DFT results

crystal & symmetry & functional & result \\
\hline
CsRbPtS2 & Imm2 & r2SCAN+rVV10 & electron mass (along a) 0.55 m_e; electron mass (along b) 1.5 m_e; electron mass (along c) 6.3 m_e \\
GaZn$_2$Ag$_2$ & P4/mbm, #127 & DFT (r2SCAN) & electrons per atom (filled shells, Ag 4d) 9.8; band centre from the Fermi level (filled shells, Ag 4d) -5.39 eV; electrons per atom (filled shells, Zn 3d) 10; band centre from the Fermi level (filled shells, Zn 3d) -7.74 eV; electrons per atom (filled shells, Ga 4s) 1.5; band centre from the Fermi level (filled shells, Ga 4s) -5.52 eV \\
VTi$_6$Sb$_2$ & P$\bar{6}$2m, #189 & DFT (r2SCAN) & states at the Fermi level per eV per atom of its element (Ti 3d) 0.95; states at the Fermi level per eV per atom of its element (V 3d) 0.72; states at the Fermi level per eV per atom of its element (Sb 5s) 0.006; states at the Fermi level per eV per atom of its element (Sb 5p) 0.099 \\
Pd5InAl2 & I4/mmm & DFT (r2SCAN) & colour CIELAB (L*) 81; colour CIELAB (a*) 0.00; colour CIELAB (b*) 12; colour CIELAB (C*) 12 \\